{"formula": "MnCu2Ni", "sg": "P4/mmm", "xc": "DFT-PBEsol", "DOS near E_F (about ±0.4 eV) [states/eV per atom]": 0.530, "spin polarization ratio near the Fermi energy [%]": -46.09, "largest local spin magnetic moment μ_spin [μB]": 3.570}
{"formula": "Sn3Pt2S8Se2", "sg": "P3m1", "case": "neutral point defect v_S (site 3 of 8), 60-atom cell, from the pure elements", "xc": "DFT (LDA)", "remark": "doubtful: it includes the strain energy of another functional's geometry", "formation energy E_f [eV]": 1.94}
{"formula": "La3Rh2NiSn3", "sg": "P-62m", "case": "(10-10) surface, 6.5 Å film", "xc": "DFT-PBEsol", "specific surface energy [J/m²]": 1.20}
{"formula": "NaAcPb2Se2S2", "sg": "Imm2", "xc": "SevenNet-l3i5 (machine-learned potential)", "formation energy [eV/atom]": -1.15}
{"formula": "1T-HfTe2", "sg": "P-3m1", "case": "point defect Sb_Te, 1 in 18", "xc": "HSE12s", "DOS near E_F (about ±0.4 eV) [states/eV per atom]": 0.160}
{"formula": "Cu2Ru3O8 (100)", "sg": "C2/m", "case": "4.7 Å film", "xc": "DFT (r2SCAN)", "remark": "doubtful", "nearest-neighbor distance averaged over all atoms [Å]": 1.900, "geometric slab thickness excluding atomic radii [Å]": 3.134, "shortest interatomic contact [Å]": 1.848}
{"formula": "Nb3S4", "sg": "P6_3/m", "case": "point defect Zn_Nb, 1 in 12", "xc": "DFT (r2SCAN)", "DOS near E_F (about ±0.4 eV) [states/eV per atom]": 0.346}
{"formula": "U2W", "sg": "I4/mmm", "xc": "r2SCAN+SOC", "remark": "doubtful: it includes the strain energy of another functional's geometry", "formation energy [eV/atom]": 0.22}
{"formula": "CoPt2", "sg": "I4/mmm", "xc": "HSE03", "net magnetic moment μ [μ_B/atom]": 0.90}
{"formula": "Ag3PSe4 (100)", "sg": "Pmn2_1", "case": "11.8 Å film", "xc": "DFT (LDA)", "E_vac − E_CBM [eV]": 4.67}
{"formula": "Y5AgZn2", "sg": "Fmmm", "case": "neutral Zn-on-Ag antisite, 32-atom cell, from the pure elements", "xc": "DFT (r2SCAN)", "formation energy E_f [eV]": -0.12}
{"formula": "Sc3Co2Zn", "sg": "P4/mmm", "case": "(110) surface, 8.7 Å film", "xc": "DFT (r2SCAN)", "DOS near E_F (about ±0.2 eV) [states/eV per atom]": 0.879}
{"formula": "Ti4RuAg", "sg": "P4/mmm", "xc": "HSEsol", "DOS near E_F (about ±0.2 eV) [states/eV per atom]": 0.396}
{"formula": "Fr2MgF4", "sg": "I4/mmm", "case": "(100) surface, 8.4 Å film", "xc": "DFT-PBEsol", "ionisation energy [eV]": 5.93}
{"formula": "Cu2PSe4", "sg": "I-42m", "case": "point defect Te_Se, 1 in 20", "xc": "hybrid DFT (HSE06)", "remark": "doubtful: it includes the strain energy of another functional's geometry", "substitution energy [eV]": 0.22}
{"formula": "TaMoCuAl8", "sg": "Cm", "case": "neutral point defect Cu_Al (next to 8 Al, 1 Mo and 3 Ta), 33-atom cell", "xc": "DFT-PBEsol", "DOS near E_F (about ±0.4 eV) [states/eV per atom]": 0.287}
{"formula": "Ba2CuWO6", "sg": "I4/mmm", "case": "neutral point defect v_Ba, 30-atom cell", "xc": "optPBE-vdW", "remark": "doubtful: the moment doesn't fit the electron count, so bands are partly filled on this k-mesh", "net spin magnetisation per cell [μB]": 3.114, "largest local spin magnetic moment μ_spin [μB]": 0.645}
{"formula": "Co8Ni", "sg": "I4/mmm", "case": "neutral point defect v_Co (next to 11 Co and 1 Ni), 27-atom cell", "xc": "hybrid DFT (HSE06)", "remark": "doubtful: the cells may be in different spin or electronic states, so their differences needn't come from the stated change", "DOS near E_F (about ±0.4 eV) [states/eV per atom]": 0.293, "spin polarization ratio near the Fermi energy [%]": -40.41, "net spin magnetisation per cell [μB]": 46.64, "largest local spin magnetic moment μ_spin [μB]": 2.123}
{"formula": "SrZnSbF", "sg": "P4/nmm", "case": "neutral O interstitial, 32-atom cell", "xc": "DFT (r2SCAN)", "greatest distance moved by any host atom [Å]": 0.443}
{"formula": "Ca2Mg9La", "sg": "C2/m", "case": "point defect Zn_Mg (site 3 of 3), 1 in 27", "xc": "DFT (r2SCAN)", "DOS near E_F (about ±0.4 eV) [states/eV per atom]": 0.608}
{"formula": "MnRuBi4", "sg": "P2/m", "xc": "PBEsol+DMFT", "calculated band gap [eV]": 0.00}
{"formula": "Fe3GaAl2 (110)", "sg": "P4/mmm", "case": "8.1 Å film", "xc": "HISS", "net magnetic moment μ [μ_B/atom]": 1.33}
{"formula": "MoRuNi", "sg": "P2_1/m", "xc": "DFT (r2SCAN)", "cell volume per atom [A^3/atom]": 13.2}
{"formula": "La2Pt3Al4Sn", "sg": "P-4m2", "xc": "hybrid DFT (HSE06)", "DOS near E_F (about ±0.4 eV) [states/eV per atom]": 0.470}